First-principles data

[HSE06] an O vacancy with added 2 H near the interface of amorphous HfO2 on amorphous SiO2, 2.7 Å into the amorphous HfO2 from interface 1 (remark: one site in one model; the passivant doesn't stay bonded at the defect): total spin magnetisation in charge state +3 = 1 Bohr magnetons, largest Hirshfeld-projected spin on any one atom, an Hf atom, charge state +3 = 0.28 Bohr magnetons